{"formula": "Mn₂Fe₅Al", "sg": "R3̄m", "case": "(011̄5)-oriented surface", "xc": "r2SCAN", "E_surf [J m-2]": 2.09}
{"formula": "perfluoroethane (C₂F₆)", "sg": "C2/m", "case": "(0 0 1)-oriented surface", "xc": "r2SCAN+rVV10", "E_surf [J m-2]": 0.09}
{"formula": "Zr₄CuAl", "sg": "I422", "case": "(1 1 2)-oriented surface", "xc": "r2SCAN", "E_surf [J m-2]": 1.80}
{"formula": "NaCrGe₂O₆ pyroxene", "case": "(1 0 0)-oriented surface", "xc": "r2SCAN+U", "E_surf [J m-2]": 1.14}
{"formula": "Sc4BSe3", "sg": "R-3m", "case": "(01-15) surface", "xc": "r2SCAN", "E_surf [J m-2]": 0.57}
{"formula": "NdZnSbO", "sg": "P4/nmm", "case": "(101) surface", "xc": "r2SCAN", "E_surf [J m-2]": 0.74}
{"formula": "Sc3BO6", "sg": "Pnma", "case": "(121) surface", "xc": "r2SCAN", "E_surf [J m-2]": 1.44}
{"formula": "zinc-blende copper(I) bromide", "case": "(3 3 1)-oriented surface", "xc": "r2SCAN", "remark": "may be polar", "E_surf [J m-2]": 0.14}